DFT results

crystal & functional & shortest N-Cu distance (adsorbate N, surface Cu) [Å] & maximum C-N bond length within the adsorbate [Å] & C–C bond length in the adsorbate [Å] \\
\hline
CH₃NC(CH₃)N adsorbate on Cu(111) & rev-vdW-DF2 & 1.95 & 1.46 & 1.50 \\